[r²SCAN] Ca2AgSi3 (Fddd): Ca-3d N(EF) per eV per Ca atom = 0.19, Ag-4d N(EF) per eV per Ag atom = 0.020, Si-3p N(EF) per eV per Si atom = 0.16
[r²SCAN+rVV10] MnZrSe4 (P2/m): Mn-3d N(EF) per eV per Mn atom = 0.080, Zr-4d N(EF) per eV per Zr atom = 0.050, Se-4p N(EF) per eV per Se atom = 0.046
[r²SCAN] Ca2Pt4Zn3Al (P-4m2): Ca-3d N(EF) per eV per Ca atom = 0.25, Pt-5d N(EF) per eV per Pt atom = 0.16, Zn-3d N(EF) per eV per Zn atom = 0.009, Al-3p N(EF) per eV per Al atom = 0.54
[r²SCAN+rVV10] Y3Zr2Sb3 (P63/mcm, no. 193): Y-4d N(EF) per eV per Y atom = 0.52, Zr-4d N(EF) per eV per Zr atom = 0.97, Sb-5s N(EF) per eV per Sb atom = 0.009, Sb-5p N(EF) per eV per Sb atom = 0.085
[r²SCAN] V5W4Al (P4/mmm): V-3d N(EF) per eV per V atom = 0.70, W-5d N(EF) per eV per W atom = 0.43, Al-3p N(EF) per eV per Al atom = 0.11
[r²SCAN] LiMoFeAl (F-43m): Mo-4d N(EF) per eV per Mo atom = 0.075, Fe-3d N(EF) per eV per Fe atom = 0.037, Al-3p N(EF) per eV per Al atom = 0.057
[r²SCAN] Ca2Ag5Zn12 (R-3m, no. 166): Ca-3d N(EF) per eV per Ca atom = 0.67, Ag-4d N(EF) per eV per Ag atom = 0.037, Zn-3d N(EF) per eV per Zn atom = 0.006
[r²SCAN] Pd4AuB (C2/c): Pd-4d N(EF) per eV per Pd atom = 0.23, Au-5d N(EF) per eV per Au atom = 0.11, B-2p N(EF) per eV per B atom = 0.17
[r²SCAN+rVV10] Rb3Tl3As2 (Cmcm): Tl-6s N(EF) per eV per Tl atom = 0.063, Tl-6p N(EF) per eV per Tl atom = 0.22, As-4s N(EF) per eV per As atom = 0.006, As-4p N(EF) per eV per As atom = 0.48
[r²SCAN] Sr2Ni3IrAs4 (P-4m2, no. 115): Sr-4d N(EF) per eV per Sr atom = 0.36, Ni-3d N(EF) per eV per Ni atom = 0.58, Ir-5d N(EF) per eV per Ir atom = 0.95, As-4s N(EF) per eV per As atom = 0.057, As-4p N(EF) per eV per As atom = 0.42
[r²SCAN] YRu2Sb2 (I4/mmm): Y-4d N(EF) per eV per Y atom = 0.60, Ru-4d N(EF) per eV per Ru atom = 0.53, Sb-5s N(EF) per eV per Sb atom = 0.022, Sb-5p N(EF) per eV per Sb atom = 0.14
[r²SCAN] SrMg9Al3 (C2/m): Sr-4d N(EF) per eV per Sr atom = 0.65, Al-3p N(EF) per eV per Al atom = 0.36
[r²SCAN+rVV10] Th4SiPTe2 (P2/m, no. 10): Th-6d N(EF) per eV per Th atom = 0.83, Th-5f N(EF) per eV per Th atom = 0.36, Si-3p N(EF) per eV per Si atom = 0.055, P-3p N(EF) per eV per P atom = 0.035, Te-5s N(EF) per eV per Te atom = 0.004, Te-5p N(EF) per eV per Te atom = 0.061
[r²SCAN] Hf3TiZn8 (P3m1, no. 156): Hf-5d N(EF) per eV per Hf atom = 0.71, Ti-3d N(EF) per eV per Ti atom = 0.66, Zn-3d N(EF) per eV per Zn atom = 0.011
[r²SCAN] La3Ge3Si2 (Cmcm, no. 63): La-5d N(EF) per eV per La atom = 0.54, La-4f N(EF) per eV per La atom = 0.12, Ge-4s N(EF) per eV per Ge atom = 0.078, Ge-4p N(EF) per eV per Ge atom = 0.28, Si-3p N(EF) per eV per Si atom = 0.21
[r²SCAN] LiMgTl (P63/mmc, no. 194): Tl-6s N(EF) per eV per Tl atom = 0.056, Tl-6p N(EF) per eV per Tl atom = 0.70
[r²SCAN] ScMnB4 (Pbam, no. 55): Sc-3d N(EF) per eV per Sc atom = 0.31, Mn-3d N(EF) per eV per Mn atom = 0.75, B-2p N(EF) per eV per B atom = 0.099
[r²SCAN] TiRhPdZn (F-43m, no. 216): Ti-3d N(EF) per eV per Ti atom = 1.21, Rh-4d N(EF) per eV per Rh atom = 0.62, Pd-4d N(EF) per eV per Pd atom = 0.49, Zn-3d N(EF) per eV per Zn atom = 0.011
[r²SCAN] Ba4Rh2In3 (C2/m, no. 12): Ba-5d N(EF) per eV per Ba atom = 0.54, Rh-4d N(EF) per eV per Rh atom = 0.45, In-5s N(EF) per eV per In atom = 0.047, In-5p N(EF) per eV per In atom = 0.46
[r²SCAN] NpOSe (P4/nmm, no. 129): Np-6d N(EF) per eV per Np atom = 0.020, Np-5f N(EF) per eV per Np atom = 0.13, O-2p N(EF) per eV per O atom = 0.003, Se-4p N(EF) per eV per Se atom = 0.022
[r²SCAN+rVV10] Y3P2Te (P63/mmc, no. 194): Y-4d N(EF) per eV per Y atom = 0.40, P-3p N(EF) per eV per P atom = 0.037, Te-5s N(EF) per eV per Te atom = 0.003, Te-5p N(EF) per eV per Te atom = 0.037
[r²SCAN] YNiSi3 (I4mm, no. 107): Y-4d N(EF) per eV per Y atom = 0.27, Ni-3d N(EF) per eV per Ni atom = 0.18, Si-3p N(EF) per eV per Si atom = 0.16
[r²SCAN+rVV10] SrAgTe2Se4 (I-42m, no. 121): Ag-4d N(EF) per eV per Ag atom = 0.058, Sr-4d N(EF) per eV per Sr atom = 0.024, Te-5s N(EF) per eV per Te atom = 0.016, Te-5p N(EF) per eV per Te atom = 0.60, Se-4p N(EF) per eV per Se atom = 0.21
[r²SCAN] CoNiGe2 (Pmc21): Co-3d N(EF) per eV per Co atom = 0.41, Ni-3d N(EF) per eV per Ni atom = 0.20, Ge-4s N(EF) per eV per Ge atom = 0.020, Ge-4p N(EF) per eV per Ge atom = 0.12